DFT results

We ran a collision-limit estimate on r2SCAN-D4//PBE0-D3(BJ) on the gas-phase reaction HfMe3 → HfMe2 + Me (remark: not checked against measurements) and found that its upper bound on log10(k∞/s⁻¹) at 200 °C is -16.3, its upper bound on log10(k∞/s⁻¹) at 300 °C is -10.5 and its upper bound on log10(k∞/s⁻¹) at 400 °C is -6.4.
When the gas-phase reaction PCl2(OH) → PCl2 + OH is calculated with a collision-limit estimate on ωB97M-V//PBE0-D3(BJ) (remark: not checked against measurements), the upper bound on log10(k∞/s⁻¹) at 200 °C is -27.1, the upper bound on log10(k∞/s⁻¹) at 300 °C is -19.3 and the upper bound on log10(k∞/s⁻¹) at 400 °C is -13.7.
When the gas-phase reaction SiMe2(NMe2)2 → SiMe(NMe2)2 + Me is calculated with a collision-limit estimate on CCSD(T)//PBE0-D3(BJ) (remark: not checked against measurements), the upper bound on log10(k∞/s⁻¹) at 200 °C is -23.0, the upper bound on log10(k∞/s⁻¹) at 300 °C is -15.7 and the upper bound on log10(k∞/s⁻¹) at 400 °C is -10.6.
We ran a collision-limit estimate on r2SCAN-D4//PBE0-D3(BJ) on the gas-phase reaction Zn(vinyl)2 → Zn(vinyl) + vinyl (remark: not checked against measurements) and found that its upper bound on log10(k∞/s⁻¹) at 200 °C is -16.2, its upper bound on log10(k∞/s⁻¹) at 300 °C is -10.1 and its upper bound on log10(k∞/s⁻¹) at 400 °C is -5.8.
When the gas-phase reaction WCl(OH)5 → WCl(OH)4 + OH is calculated with a collision-limit estimate on r2SCAN-D4//PBE0-D3(BJ) (remark: not checked against measurements), the upper bound on log10(k∞/s⁻¹) at 200 °C is -18.1, the upper bound on log10(k∞/s⁻¹) at 300 °C is -11.8 and the upper bound on log10(k∞/s⁻¹) at 400 °C is -7.4.
We ran a collision-limit estimate on ωB97M(2)//PBE0-D3(BJ) on the gas-phase reaction ZrCl → Zr + Cl (remark: not checked against measurements; spin-orbit coupling is treated only roughly; a ground state's spin is unsure) and found that its upper bound on log10(k∞/s⁻¹) at 200 °C is -35.3, its upper bound on log10(k∞/s⁻¹) at 300 °C is -26.6 and its upper bound on log10(k∞/s⁻¹) at 400 °C is -20.4.
We ran a collision-limit estimate on PBE0-D3(BJ) on the gas-phase reaction NiCl2(thf) → NiCl2 + THF (thf: tetrahydrofuran) (remark: not checked against measurements) and found that its upper bound on log10(k∞/s⁻¹) at 200 °C is 6.6, its upper bound on log10(k∞/s⁻¹) at 300 °C is 8.4 and its upper bound on log10(k∞/s⁻¹) at 400 °C is 9.7.
When the gas-phase reaction Al(nBu)Cl2 → AlCl2 + nBu is calculated with a collision-limit estimate on ωB97M(2)//PBE0-D3(BJ) (remark: not checked against measurements), the upper bound on log10(k∞/s⁻¹) at 200 °C is -17.4, the upper bound on log10(k∞/s⁻¹) at 300 °C is -10.8 and the upper bound on log10(k∞/s⁻¹) at 400 °C is -6.3.